First-principles data

transition-state theory on rev-vdW-DF2//r²SCAN+rVV10 run on otherwise hydrogen-covered silicon (001)-(2×1) surface with SB steps in the rebonded configuration, reaction SiH3CH3(g) → SiH2CH3* + H* (dissociative adsorption) at the two atoms of the upper terrace's last dimer (bare Si and bare Si), 4.73 nm² surface cell (remark: r2SCAN+rVV10 missed its lab check on barriers) finished: decadic logarithm of the rate per available site in 1/s, from the gas phase over the barrier, at 1 Torr and 400 °C = 1.9, decadic logarithm of the rate per available site in 1/s, from the gas phase over the barrier, at 1 Torr and 600 °C = 1.9, decadic logarithm of the rate per available site in 1/s, from the gas phase over the barrier, at 1 Torr and 800 °C = 1.9, decadic logarithm of the rate per available site in 1/s, from the gas phase over the barrier, at 1 Torr and 1000 °C = 2.0, log10 k_ads→TS (k in s⁻¹) at 400 °C = 10.3, log10 k_ads→TS (k in s⁻¹) at 600 °C = 10.6
transition-state theory on r²SCAN+rVV10 run on a-SiO₂ with F at an areal density of 4.1 × 10¹⁴ cm⁻², etch step (*O)2SiF2 + CF2(g) → (*O)SiF2-CF2-*O (CF2 inserting into the Si-O back bond), reactant geometry around one Si of the site: r(Si-F) = 1.56, 1.58 Å, r(Si-O) = 1.60, 1.61 Å, the 1.61 Å bond dissociates, in-plane cell area 1.45 nm² (remark: this method missed its lab check on barriers; one patch of a glass that a learned potential made; one site of one small amorphous model; the surface is metastable, as it has a lower form) finished: log base 10 of the number of barrier crossings per second per open site from the gas at 25 °C and 1 Torr = -4.3, log base 10 of the number of barrier crossings per second per open site from the gas at 250 °C and 1 Torr = -2.1, log base 10 of the number of barrier crossings per second per open site from the gas at 600 °C and 1 Torr = -0.7, log10 of the elementary-step rate constant in s⁻¹ from the adsorbed state at T = 25 °C = 1.8, log10 of the elementary-step rate constant in s⁻¹ from the adsorbed state at T = 250 °C = 5.8, log10 of the elementary-step rate constant in s⁻¹ from the adsorbed state at T = 600 °C = 7.9
transition-state theory on RPBE//r²SCAN+rVV10 run on 2×1 reconstruction of the clean Si(001) surface, reaction SiH3CH3(g) → SiH2CH3* + H* (dissociative adsorption) at the two atoms of one dimer (bare Ge and bare Ge), 2.36 nm² surface cell (remark: r2SCAN+rVV10 missed its lab check on barriers) finished: decadic logarithm of the rate per available site in 1/s, from the gas phase over the barrier, at 1 Torr and 400 °C = -3.3, decadic logarithm of the rate per available site in 1/s, from the gas phase over the barrier, at 1 Torr and 600 °C = -2.0, decadic logarithm of the rate per available site in 1/s, from the gas phase over the barrier, at 1 Torr and 800 °C = -1.2, decadic logarithm of the rate per available site in 1/s, from the gas phase over the barrier, at 1 Torr and 1000 °C = -0.5
transition-state theory on r²SCAN+rVV10 run on stepped H-terminated 4H-SiC(0001) surface with bilayer-high steps, reaction CH3(g) + H* → CH4(g) (abstraction by a radical) at a surface C atom at a step's edge, 2.62 nm² surface cell (remark: this method missed its lab check on barriers) finished: decadic logarithm of the rate per available site in 1/s, from the gas phase over the barrier, at 1 Torr and 1100 °C = 2.6, decadic logarithm of the rate per available site in 1/s, from the gas phase over the barrier, at 1 Torr and 1350 °C = 2.9, decadic logarithm of the rate per available site in 1/s, from the gas phase over the barrier, at 1 Torr and 1600 °C = 3.1
transition-state theory on r²SCAN+rVV10 run on Ge(100)-(2×1), OH + H on every dimer, non-alternating (all OH on the same side of the dimer row), reaction O-H* + BCl3 → O-BCl2* + HCl (first ligand exchange), 1.28 nm² surface cell (remark: this method missed its lab check on barriers) finished: decadic logarithm of the rate per available site in 1/s, from the gas phase over the barrier, at 1 Torr and 400 °C = 4.4, log10 k_ads→TS (k in s⁻¹) at 100 °C = 0.5, log10 k_ads→TS (k in s⁻¹) at 200 °C = 3.3, log10 k_ads→TS (k in s⁻¹) at 300 °C = 5.1, log10 k_ads→TS (k in s⁻¹) at 400 °C = 6.3